Simulation summary

When the transition state of the aqueous hydrolytic cleavage of Sc-N in ScCl2(H2O)-NHSc(OH)2(H2O) (ScN model cluster) (3 further explicit waters, in pure water, hydrolysis; at this point: Sc-N breaks and H transfer) is calculated with ωB97M-V/SMD//B3LYP-D4, the WBI of the Sc–N bond to the leaving group is 0.18, the IAO-derived charge of the scandium center is 1.17 e and the q_IAO(leaving N) is -0.95 e.